Calculated properties

YScTe3Se in P-1, temperature: 600, bands: hse06, carriers: electrons, doping: 19 / phonons at Γ and the response to a field (r2SCAN) / static permittivity, as AMSET was given it 21.7 / polar phonon's effective energy 22 meV
trigonal lanthanum oxytelluride (La2O2Te) in P-3m1, trigonal, temperature: 300 / Boltzmann equation in PET-MAD, on a structure that the potential relaxed and DFT didn't / mean lattice thermal conductivity at 300 K by the Boltzmann equation in a learned potential 7.30 W/(m K) / lattice thermal conductivity in its best direction at 300 K by the Boltzmann equation in a learned potential 8.51 W/(m K) / lattice thermal conductivity in its worst direction at 300 K by the Boltzmann equation in a learned potential 6.70 W/(m K) / ratio of the best direction's lattice thermal conductivity to the worst's at 300 K by the Boltzmann equation in a learned potential 1.27 / mean lattice thermal conductivity with one isotope of each element at 300 K by the Boltzmann equation in a learned potential 7.45 W/(m K) / mean width of the phonons, as a share of their frequency, at 300 K by the Boltzmann equation in a learned potential 1.90 %